Simulation summary

compound; space group; system; functional; result
C5H12Cl2N4OZn; P-1, triclinic; under 1.5 GPa; r2SCAN+D3(BJ); frequency of the lowest Γ-point optical mode (negative values denote imaginary frequencies) 41.40 cm^-1
CoCu2Al4; Cmmm, orthorhombic; -; PET-OMat-S (machine-learned potential); frequency of the lowest Γ-point optical mode (negative values denote imaginary frequencies) 104.9 cm^-1
Sr2ZnN2O8; C2/m, monoclinic; -; MACE-MPA-0 (machine-learned potential); frequency of the lowest Γ-point optical mode (negative values denote imaginary frequencies) 58.81 cm^-1
HfZr2Ru4Ge2Si2; Immm, orthorhombic; -; DFT (PBEsol); frequency of the lowest Γ-point optical mode (negative values denote imaginary frequencies) 76.39 cm^-1
HfCrIr6; P4/mmm, tetragonal; -; DFT-LDA; frequency of the lowest Γ-point optical mode (negative values denote imaginary frequencies) 55.50 cm^-1
TiTa2Mo5; I4/mmm, tetragonal; -; PET-MAD-S 1.6 (machine-learned potential); frequency of the lowest Γ-point optical mode (negative values denote imaginary frequencies) 124.9 cm^-1
C20H14N2S6; P2_1/c, monoclinic; under 3 GPa; r2SCAN+D3(BJ); frequency of the lowest Γ-point optical mode (negative values denote imaginary frequencies) 43.50 cm^-1
In4Al2SbAs5; P3m1, trigonal; -; GAM; frequency of the lowest Γ-point optical mode (negative values denote imaginary frequencies) 24.83 cm^-1
LiTePSe; R3m, rhombohedral; -; PET-MAD-S 1.6 (machine-learned potential); frequency of the lowest Γ-point optical mode (negative values denote imaginary frequencies) -114.6 cm^-1
RbKGeF6; P312, trigonal; -; DFT (PBEsol); "frequency of the lowest Γ-point optical mode (negative values denote imaginary frequencies) -37.45 cm^-1; mean clamped-ion dielectric constant 1.855; directionally averaged long-wavelength refractive index 1.362; double refraction (n_e − n_o) -0.022"
Sc2CuGa2; Amm2, orthorhombic; -; MACE-MPA-0 (machine-learned potential); frequency of the lowest Γ-point optical mode (negative values denote imaginary frequencies) 93.09 cm^-1
gamma TiAl; -; -; MACE-MPA-0 (machine-learned potential); frequency of the lowest Γ-point optical mode (negative values denote imaginary frequencies) 227.3 cm^-1